Computed values

| compound | symmetry | functional | remark | volume [Å³/atom] |
|---|---|---|---|---|
| PrCoGe3 | I4mm | MACE-MPA-0 (machine-learned potential) | - | 18.6 |
| monoclinic Ta2Mo3CrN6 | C2/m | PBEsol | - | 9.8 |
| tetragonal MgPt5Ag2 | I4/mmm | EAM (force field) | - | 15.5 |
| tetragonal K2TaBr4I2 | I4/mmm | r2SCAN | - | 35.2 |
| tetragonal AgHg2GaSe4 | I-42m | PBEsol | - | 26.6 |
| SnPb3HgSe5 | Cm | MACE-MPA-0 (machine-learned potential) | doubtful: the cells may differ in a second way, such as a distortion that only some of them made, so their differences needn't come from the stated change | 28.7 |
| orthorhombic Mo2W6Cr | Immm | HSE06 | - | 15.3 |
| Ni2CuAl2 | R3m | PBEsol | - | 12.1 |